Computed values

gallium arsenide (GaAs), nitrogen–tin defect pair (N_As–Sn_Ga), q = -1, C3v
functional: DFT (r2SCAN)
mean N–Ga distance over 3 neighbors of the defect N atom in a 64-site cell with one k-point: 1.971 Å
total spin magnetic moment: 0 μ_B